- AlAuS2 (space group P2/c): N12 theoretical bandgap energy 0.77 eV
- Sr2OPo (space group P4/nmm), +3% shear strain between [001] and [110]: RS-DDH theoretical bandgap energy 2.95 eV
- KNbO6Sc2 (space group C2/m): MACE-MPA-0 (machine-learned potential) lowest optical phonon frequency at Γ (imaginary shown as negative) -107.1 cm-1
- Cd2MgPbSSe3 (space group Pm), lattice parameters set to MgCd2HgSSe3 values: HSE06 (remark: without LO-TO splitting) highest Γ-point phonon frequency 367 cm-1
- ordered PbS0.2Se0.4Te0.4 (space group R3m): PET-MAD-S 1.6 (machine-learned potential) Hill-averaged shear modulus GH 22.25 GPa, Young's modulus (Voigt–Reuss–Hill average) 57.26 GPa, Hill-averaged Poisson ratio 0.287, longitudinal wave velocity of the polycrystalline aggregate 3.070 km/s, polycrystalline shear wave velocity 1.678 km/s, Debye temperature from elastic constants 177.1 K
- HfS2Se4Sn2 (space group P3m1): HSE06 (remark: doubtful: it includes the strain energy of another functional's geometry) E_form -0.80 eV/atom
- ordered BaS0.5Te0.5 (space group R3m): PET-MAD-S 1.6 (machine-learned potential) volume per atom 37.9 A^3/atom
- GeIrPd3Si3 (space group R3): r2SCAN volume per atom 14.2 A^3/atom
- beryllium sulfide (space group P-3m1), ε_biax = -1% in the (0001) plane: HSE06+D3 (remark: without LO-TO splitting) highest Γ-point phonon frequency 632 cm-1
- InSc2Zr (space group P4/mmm): HSE06 volume per atom 23.2 A^3/atom
- MoReV2 (space group F-43m): mBEEF volume per atom 13.9 A^3/atom
- K6OTe2 (space group Fm-3m): HSE06 theoretical Eg^dir 2.105 eV
- MgGa2SnN4 (space group I-42m): HSE06 theoretical bandgap energy 2.44 eV
- Pt3S5Te (space group Cm), +3% axial strain in the [010] direction: BEEF-vdW (remark: doubtful: it relaxed to a cell whose proportions differ from the given one's by over 8%) volume per atom 22.5 A^3/atom
- In3LaLu2 (space group P4/mmm): PBEsol volume per atom 25.7 A^3/atom
- NiSi4Zr (space group R-3m): HSE06 (remark: doubtful: the average over energy may be far from the value at the Fermi level itself, and can even change the other way) density of electronic states g(E) within roughly 0.2 eV on either side of the Fermi level 0.213 states/eV per atom
- IKO6Sr2 (space group R-3), ε_biax = -0.75% in the (11-20) plane: SevenNet-l3i5 (machine-learned potential) energy difference ΔE with respect to the unstrained lattice 0.498 meV/atom, average in-plane normal stress (+ tensile, − compressive) -0.657 GPa
- Ag4Te4Ti (space group I-42m), biaxially strained by -4.5% in the (110) plane, cell otherwise fixed: r2SCAN energy difference ΔE with respect to the unstrained lattice 40.43 meV/atom, average in-plane normal stress (+ tensile, − compressive) -5.519 GPa
- AlPtTa (space group Imma): r2SCAN (remark: without LO-TO splitting) highest Γ-point phonon frequency 518 cm-1
- Br6MgV2 (space group C2/m): r2SCAN (remark: not the ground state; doubtful: it includes the strain energy of another functional's geometry) E_form -1.55 eV/atom
- CaCdGe (space group P4/nmm), lattice parameters set to CaMgGe values: PBEsol lowest optical phonon frequency at Γ (imaginary shown as negative) 83.95 cm-1
- AsF4 (space group P1), P = 3 GPa: rVV10 lowest optical phonon frequency at Γ (imaginary shown as negative) 68.00 cm-1
- Ag2Au3Ni3 (space group Fmm2): MACE-MPA-0 (machine-learned potential) Hill-averaged shear modulus GH 34.85 GPa, Young's modulus (Voigt–Reuss–Hill average) 95.77 GPa, maximum zone-centre phonon frequency ω_max of the modelled cell 194.1 cm-1, ΔH_mix relative to Au3Ag (Pmm2) and Ni3Ag (Pmm2) 60.16 meV/atom, Hill-averaged Poisson ratio 0.374, longitudinal wave velocity of the polycrystalline aggregate 3.621 km/s
- rhombohedral potassium niobate, +0.75% axial strain in the [1-100] direction: PET-OMat-S (machine-learned potential) (remark: doubtful: the cells may differ in a second way, such as a distortion that only some of them made, so their differences needn't come from the stated change) energy difference ΔE with respect to the unstrained lattice -0.333 meV/atom, uniaxial stress (tension positive) -0.132 GPa